DFT results

Crystal; System; Theory; Remark; Result
clean Pt(111) surface; MoF6 adsorbed, supercell area of 1.07 nm²; transition-state theory on optB88-vdW//r²SCAN+rVV10; "not checked against measurements; a structure isn't fully relaxed; its electronic state is in doubt"; "activation energy of non-dissociative desorption at 250 °C (Arrhenius) 0.43 eV; lg(k_des/s⁻¹), molecular desorption, T = 150 °C 9.9; lg(k_des/s⁻¹), molecular desorption, T = 250 °C 10.9; lg(k_des/s⁻¹), molecular desorption, T = 350 °C 11.5; lg(k_des/s⁻¹), molecular desorption, T = 450 °C 12.0"
clean Cu(111) surface; MoF6 adsorbed, supercell area of 0.88 nm²; transition-state theory on r²SCAN+rVV10; -; "activation energy of non-dissociative desorption at 250 °C (Arrhenius) 1.46 eV; log₁₀ of the Arrhenius prefactor for desorption of the intact molecule, in s⁻¹, at 250 °C 15.4; lg(k_des/s⁻¹), molecular desorption, T = 150 °C -2.0; lg(k_des/s⁻¹), molecular desorption, T = 250 °C 1.4; lg(k_des/s⁻¹), molecular desorption, T = 350 °C 3.6; lg(k_des/s⁻¹), molecular desorption, T = 450 °C 5.2"
bare Ru(0001); "dicarbonyl(cyclopentadienyl)cobalt adsorbed on a full inhibitor layer of butanethiol (bound by BuSH → C4H9S* + ½ H2; 5.7 per nm²), less one molecule per cell,, 1.57 nm² cell"; transition-state theory on r²SCAN+rVV10; "not checked against measurements; it binds more strongly between the inhibitors; rates may be too high at low temperature; with estimated vibrations"; "activation energy of non-dissociative desorption at 250 °C (Arrhenius) 0.53 eV; log₁₀ of the Arrhenius prefactor for desorption of the intact molecule, in s⁻¹, at 250 °C 17.2; lg(k_des/s⁻¹), molecular desorption, T = 150 °C 10.8; lg(k_des/s⁻¹), molecular desorption, T = 250 °C 12.0; lg(k_des/s⁻¹), molecular desorption, T = 350 °C 12.9"
clean W(110) surface; "MoOF4 adsorbed on a full inhibitor layer of butanethiol (bound by BuSH → C4H9* + S* + ½ H2; 2.7 per nm²), less one molecule per cell,, supercell area of 1.48 nm²"; transition-state theory on rev-vdW-DF2//r²SCAN+rVV10; "not checked against measurements; with estimated vibrations"; "activation energy of non-dissociative desorption at 400 °C (Arrhenius) 3.39 eV; lg(k_des/s⁻¹), molecular desorption, T = 250 °C -14.2; lg(k_des/s⁻¹), molecular desorption, T = 400 °C -6.9; lg(k_des/s⁻¹), molecular desorption, T = 550 °C -2.3"
amorphous SiO2 with 4.1 OH per nm²; dicarbonyl(cyclopentadienyl)(ethyl)ruthenium adsorbed, 1.45 nm² cell; transition-state theory on HSE06-D3(BJ)//r²SCAN+rVV10; "not checked against measurements; one patch of a glass that a learned potential made; the slab has a lower form"; "activation energy of non-dissociative desorption at 250 °C (Arrhenius) 1.04 eV; lg(k_des/s⁻¹), molecular desorption, T = 150 °C 6.8; lg(k_des/s⁻¹), molecular desorption, T = 250 °C 9.2; lg(k_des/s⁻¹), molecular desorption, T = 350 °C 10.8; lg(k_des/s⁻¹), molecular desorption, T = 450 °C 11.9"
bare C54-TiSi2(001); "MoCl5 adsorbed on a full inhibitor layer of aniline (bound by aniline → C6H6N* + H*; 4.5 per nm²), 1.57 nm² cell"; transition-state theory on optB88-vdW//r²SCAN+rVV10; "not checked against measurements; the adsorbed precursor is ionized, so this holds only at about one per cell; the slab has a lower form; with estimated vibrations"; "activation energy of non-dissociative desorption at 400 °C (Arrhenius) 0.83 eV; lg(k_des/s⁻¹), molecular desorption, T = 250 °C 8.8; lg(k_des/s⁻¹), molecular desorption, T = 400 °C 10.6; lg(k_des/s⁻¹), molecular desorption, T = 550 °C 11.8"
amorphous HfO2 surface with an OH density of 6.7 nm⁻²; WF6 adsorbed, supercell area of 1.19 nm²; transition-state theory on r²SCAN+rVV10; "not checked against measurements; includes a rearrangement of the surface; one patch of a glass that a learned potential made"; "activation energy of non-dissociative desorption at 250 °C (Arrhenius) 2.33 eV; log₁₀ of the Arrhenius prefactor for desorption of the intact molecule, in s⁻¹, at 250 °C 17.4; lg(k_des/s⁻¹), molecular desorption, T = 150 °C -10.3; lg(k_des/s⁻¹), molecular desorption, T = 250 °C -5.0; lg(k_des/s⁻¹), molecular desorption, T = 350 °C -1.4; lg(k_des/s⁻¹), molecular desorption, T = 450 °C 1.1"
bare TiN(100) slab; "MoF6 adsorbed on a full inhibitor layer of pyridine (bound by pyridine → C5H4N* + ½ H2; 4.5 per nm²), supercell area of 1.78 nm²"; transition-state theory on optB88-vdW//r²SCAN+rVV10; "not checked against measurements; each molecule is taken to wait as the bound ion; its electronic state is in doubt; the adsorbed precursor is ionized, so this holds only at about one per cell; with estimated vibrations"; "activation energy of non-dissociative desorption at 400 °C (Arrhenius) 2.02 eV; lg(k_des/s⁻¹), molecular desorption, T = 250 °C -4.2; lg(k_des/s⁻¹), molecular desorption, T = 400 °C 0.2; lg(k_des/s⁻¹), molecular desorption, T = 550 °C 2.9"